crystal; case; method; remark; mean Z*_aa(Be) [e]; mean Born effective charge Z*_bb of Be [e]; average Born effective charge of Be along the c axis [e]; mean Z*_aa(Mg) [e]; mean Born effective charge Z*_bb of Mg [e]; average Born effective charge of Mg along the c axis [e]
rocksalt MgO with 2 Mg replaced by Be in a supercell of 16 formula units; +1% equibiaxial strain in the (001) film plane, single quasirandom cell in space group P1, a ≤ b in the pseudocubic frame; PBEsol on r2SCAN+rVV10 geometries; not checked against measurements; 1.90; 1.95; 1.92; 1.98; 1.97; 1.96